Computed values

We ran r²SCAN on HfZrC2 (P4/mmm, #123) and found that its length of lattice vector a is 3.306 Å, its c-axis length is 4.676 Å, its volumetric mass density is 9.541 g/cm^3, its average nearest-neighbour interatomic distance is 2.338 Å and its minimum atomic pair distance r_min is 2.338 Å.
When O_N (site 2 of 2) in Ti4CN3 (Pmmm, #47) (O doping level: 8.33%) is calculated with GGA-PBEsol, the D(E) averaged from about 0.4 eV below to about 0.4 eV above EF is 0.380 states/eV per atom.
When a two-dimensional (2D) nanosheet of SO6I2 (C2/c, #15) (2L) is calculated with PBE+D3(BJ), the average electron effective mass is 0.43 m_e.
When Ga substituting for Si (site 4 of 4) in SnSi4 (C2/m) (1 in 24) is calculated with GGA-PBE, the length of lattice vector a is 6.957 Å, the unit-cell parameter b is 4.019 Å, the c-axis length is 16.80 Å, the mean dopant-site bond length (CN = 4) is 2.503 Å and the per-atom volume change ΔV/V0 is 0.171 %.
We ran GGA-PBE on the (111) surface of NaPb3 (Pm-3m) (16.8 Å film) (remark: doubtful) and found that its D(E) averaged from about 0.2 eV below to about 0.2 eV above EF is 0.544 states/eV per atom.
We ran r²SCAN on Na5LiC6 (Imm2, #44) and found that its εs is 7.6.
When neutral Pb_i in Pb5Sn2S4Se3 (C2, #5) (calculated in a cell of 28 atoms) is calculated with optB88-vdW, the calculated largest gap near EF is 0.225 eV and the calculated HOMO-LUMO gap is 0.225 eV.
We ran r²SCAN on a (100) slab of rutile-type SiO2 (film thickness 6.4 Å) and found that its γ_surf is 1.33 J m⁻². Measurements on SiO2 (amorphous) find a mean surface energy of 0.26 J/m² (296 K, total surface energy (enthalpy), heat of solution).
When the (100) surface of GeSi5 (Imm2) (7.8 Å film, hydrogen-capped) is calculated with HSEsol, the calculated bandgap is 1.84 eV.
We ran GGA-PBE on a thin (110)-oriented layer of Ni (thickness ≈ 7 Å, Pt substituted for the outermost Ni) and found that its magnetic moment per atom is 0.57 μB/atom.
When a (0001) slab of ilmenite MgSnO3 (film thickness 14.1 Å) is calculated with PET-OMAD-S+D3(BJ) (machine-learned potential), the γ_surf is 1.37 J m⁻².
When a (100) slab of TiMoGe2Si2 (C2, #5) (film thickness 8.4 Å) is calculated with optB86b-vdW (remark: doubtful: it includes the strain energy of another functional's geometry), the γ_surf is 1.75 J m⁻².
We ran HSE06@PBE on a sheet of BiSbSe2Te and found that its calculated largest gap near EF is 1.361 eV and its calculated HOMO-LUMO gap is 1.361 eV.
We ran PET-OMat-S (machine-learned potential) on a (001) slab of B20 NiSi (P2_13, #198) (film thickness 9.0 Å) and found that its γ_surf is 0.84 J m⁻².
When a thin (100)-oriented layer of Zr3Si2 (approximately 11 Å thick) is calculated with GGA-PBE, the work function Φ is 3.54 eV.
When a (010) slab of CoPtSi2 (Pmc2_1, #26) (film thickness 11.8 Å) is calculated with r²SCAN, the D(E) averaged from about 0.2 eV below to about 0.2 eV above EF is 0.293 states/eV per atom.